Simulation summary

Crystal & System & Theory & Remark & E$_{IS}$ − E(DB⁰) − E(H$_{2}$O, gas) [eV] \\
\hline
near-interface Si dangling bond (back bonds: 2 Si, 1 O) in HfO$_{2}$ on Si(001) & 0.6 Å into the Si from interface 2, the lower (001) face of Si against HfO2, total charge 0, reaction: Si• + H2O → Si-OH + H & HISS & one path at one site in one model; the released atom ends up bonded, not free; an end point may not be fully relaxed; the path dips below its start; not checked against measurements & -0.29 \\
a Si dangling bond (backed by two C and one N) near the interface of nitrided SiO2 on 4H-SiC(11-20) & 0.6 Å into the 4H-SiC from interface 1, total charge 0, reaction: Si• + H2O → Si-OH + H & HSE06 & one path at one site in one model; the bonds that change differ from those named; the reactants have a lower arrangement; not checked against measurements & 0.05 \\